Simulation summary

[HSE06 ΔSCF] amorphous SiO2 on amorphous InGaZnO4 (model 2), Zn atom (bonded to 2 O at 1.91 to 1.93 Å and 1 N at 1.92 Å; bonded to the added N; 1.0 Å into the amorphous InGaZnO4 from the interface) at an O vacancy with 2 N in place of 2 O beside it (charge 0; 2.6 Å into the amorphous InGaZnO4 from the interface) in a stack (remark: atoms' shifts narrowly missed their lab check; one small model of the interface; includes a wider rearrangement of the stack; atoms move off their sites): change in the same atom's Zn 2p binding energy on introducing the defect = -0.39 eV
[LAK ΔSCF on r2SCAN geometries] amorphous Ga-Zn oxide (Ga:Zn = 1:5), Zn atom (with a share of the trapped electrons; neighbours O at 1.96, 1.98 and 2.23 Å; nearest metal Zn at 2.42 Å; 2.22 Å from the defect) at interstitial H (charge -1; as a hydroxyl; nearest metals Zn at 2.2 Å, Zn at 2.3 Å, Zn at 2.3 Å, Zn at 2.4 Å and Zn at 2.5 Å) (remark: not checked against measurements; a learned potential made the glass; it may ionize in a larger cell; metals trap two of the electrons, and in HSE06 such forms are almost never as stable as charge +1; without the cell's charged background, about 0.2 eV higher per unit of positive charge): Zn 2p core-level binding energy shift relative to the Zn average in the defect-free film = -0.10 eV
[LAK ΔSCF on r2SCAN geometries] amorphous In-Zn oxide (In:Zn = 1:5), Zn atom (with a share of the trapped electrons; neighbours O at 1.93, 1.98 and 2.07 Å; nearest metal Zn at 2.43 Å; 1.5 Å from the defect) at an O vacancy (charge 0; the missing O was bonded to 1 In and 3 Zn; nearest metals Zn at 1.3 Å, Zn at 1.5 Å, Zn at 2.1 Å, In at 2.6 Å and In at 3.4 Å) (remark: not checked against measurements; a learned potential made the glass; includes a lasting rearrangement of the glass): Zn 2p core-level binding energy shift relative to the Zn average in the defect-free film = -0.28 eV